According to PBEsol, the band of the Zn-C stretch of CH2 bonded to C and Zn (mixed with the bend of OH bonded to Hf and Si; one mode per cell) at the reacting site after the step Hf-O-H* + ZnEt2 → Hf-O-ZnEt* + C2H6 (earlier: HfCl4 binds at O-H and loses Cl as HCl, then H2O replaces the grafted group's Cl with OH, releasing HCl (three times)) on (101)-oriented alpha-cristobalite SiO2 with 4.9 Q3 Si-OH surface sites per nm² (supercell cross-section 1.6 nm²) (remark: not checked against measurements; another conformer than in r2SCAN+rVV10; the product may have lower forms; less sure, as it couples to atoms that were held; rough, from few k-points) has a total in-plane IR intensity per cell (both components added) of 32 km/mol.

At the rev-vdW-DF2 level, the band of the wag of GeH2 bonded to Ge (mixed with the rock of GeH2 bonded to Ge; the lower in wavenumber of 2 such; one mode per cell) at the reacting site after the step Ge2H6(g) → Ge2H5* + H* (at the two atoms of one dimer (bare Ge and bare Ge)) on bare Si(001)-2×1 (supercell cross-section 2.4 nm²) (remark: not checked against measurements; the product may have lower forms) shows an out-of-plane IR intensity per cell of 14 km/mol.

According to PBEsol, the band of the rock of NH2 bonded to Si (mixed with the Si-N stretch of NH2 bonded to Si; the higher in wavenumber of 2 such; 4 modes per cell) at the reacting site after the step N-MoF5* + NH3 → N-MoF4(NH2)* + HF (earlier: MoF6 binds at N-H and loses F as HF; one surface proton had also moved) on β-Si3N4(0001) with 6.0 NH2 and 6.0 NH per nm² (1.5 nm² cell) (remark: not checked against measurements; the product may have lower forms; less sure, as it couples to atoms that were held) has an out-of-plane IR intensity per cell of 30 km/mol.